Computed values

Formula	Symmetry	Theory	Result
K2NaSb	P63/mmc	BEEF-vdW	magnetic moment 0.00 μB per atom
NaCrO4	Cmcm	DFT (r2SCAN)	highest magnetic moment on any atom 0.45 μB; magnetization 0.12 T; lowest energy among non-FM spin configurations, referenced to FM 0.0 meV per magnetic atom
cubic antiperovskite Ca3SbN	-	derived from diffusion Monte Carlo on cohesion (with LDA's fixed nodes, against r²SCAN+rVV10)	reduction in cohesive energy by diffusion Monte Carlo 0.39 eV per atom
Ba2SrWO6	Fm-3m	DD-r²SCANH with spin-orbit coupling	DD-r²SCANH Eg(min. direct) − Eg(fundamental) 0.05 eV
Ca2Ge2ICl5	P3m1	HSE06 with spin-orbit coupling	HSE06 band gap including spin-orbit coupling 0.43 eV; HSE06 spin splitting at the valence band maximum 0.000 meV; αR (VBM, HSE06) 0.00 eV Å; HSE06 spin splitting at the conduction band minimum 0.000 meV; HSE06 conduction-band-edge Rashba constant 0.26 eV Å; uniaxial spin fraction at the CB edge (HSE06) 50 %
SrNiF6	R-3m	DFT (r2SCAN)	calculated direct gap Eg^dir 2.15 eV
KTaB2O6	Pmn21	hybrid DFT (HSE06)	formation energy -2.67 eV per atom
Ni3C14Te6	P-3	r²SCAN+rVV10	formation energy -0.06 eV per atom